Simulation summary

[HSE12s+SOC] CGa2La2Ru2, thin (100)-oriented layer, about 13 Å thick, orientation given in the ordered crystal's axes, with aluminum in place of the outermost gallium: workfunction = 3.6 eV
[PBEsol] AtCuO2Sr2 (R-3m, no. 166), neutral point defect Vac(At), 42 atoms/cell: theoretical largest gap near EF = 1.717 eV, theoretical gap between the highest occupied and lowest unoccupied levels = 0.000 eV
[HSE06] In2N3Sc (P-3m1, no. 164), point defect Mg(Sc), site fraction 1/4 (remark: doubtful: the moment doesn't fit the electron count, so bands are partly filled on this k-mesh): theoretical largest gap near EF = 2.061 eV, theoretical gap between the highest occupied and lowest unoccupied levels = 0.000 eV, total magnetic moment per cell = 0.502 Bohr magnetons, largest atomic spin magnetic moment = 0.089 Bohr magnetons
[HSE06] AgCu3Zn4 (P4/mmm, no. 123), point defect Au(Cu) (site 3 of 3), site fraction 1/12 (remark: doubtful: it includes the strain energy of another functional's geometry): ΔE_sub = -0.3 eV
[PBEsol] BaPbHgO2Br2 (Cm), (010) surface, 8.2 Å film: surface formation energy = 0.4 J/m^2
[HSE06] C2CaCoFe (I-4m2, no. 119): near-Fermi-level density of states (DOS, window half-width ≈ 0.4 eV) = 0.211 states/eV per atom, isotropic shear modulus μ (Hill approximation) = 87.09 GPa, polycrystalline Young's modulus (Hill) = 218.2 GPa, C11 = 424.2 GPa, C12 = 92.90 GPa, C13 = 46.03 GPa
[r2SCAN+rVV10] K2PbSeTe (P21/m, no. 11), neutral point defect Te(Se), pure-element reservoirs, 40-atom supercell: E_form = 0.5 eV
[r2SCAN+D3(BJ)] CF2Ti2 MXene, two-dimensional (2D) nanosheet, 1L: average nearest-neighbour interatomic distance = 2.109 Å, thickness d from the bottommost to the topmost atom = 4.748 Å, lattice parameter a = 3.029 Å
[PET-OMAD-S (machine-learned potential)] As4Ca2Cu3Ni (P-4m2, no. 115), neutral point defect Cu(Ca), pure-element reservoirs, 30-atom supercell: E_form = 3.6 eV
[r2SCAN+D3(BJ)] In2IrO6 (P42/mnm, no. 136), (001)-oriented surface, 14.7 Å thick film (remark: doubtful: it includes the strain energy of another functional's geometry): surface formation energy = 1.8 J/m^2
[r2SCAN] WC-type NNb, point defect Lu(Nb), site fraction 1/18: lattice parameter a = 2.967 Å, lattice parameter c = 2.876 Å, mean distance between the dopant and its 6 nearest neighbours = 2.302 Å, lattice volume change on a per-atom basis = 0.918 %
[BEEF-vdW] C3Nb2VW (R3m, no. 160), (11-20)-oriented surface, 7.7 Å thick film (remark: doubtful: it includes the strain energy of another functional's geometry): surface formation energy = 2.9 J/m^2
[PBEsol] N7Nb2Ta2Ti3 (Cm, no. 8), neutral point defect Vac(Ti) (site 1 of 3), pure-element reservoirs, 42-atom supercell: E_form = 3.4 eV
[PBEsol] Fe4Hf5Pd (P4/mmm, no. 123), (101)-oriented surface, 6.0 Å thick film: near-Fermi-level density of states (DOS, window half-width ≈ 0.2 eV) = 0.927 states/eV per atom
[HSE06] NbW4CN4 (P3m1), B substituting for N (site 2 of 4), 1 in 16: near-Fermi-level density of states (DOS, window half-width ≈ 0.4 eV) = 0.309 states/eV per atom
[HSE06] GaIn2P2Sb (Imm2, no. 44), point defect Pb(Ga), site fraction 1/5: ΔE_sub = 2.1 eV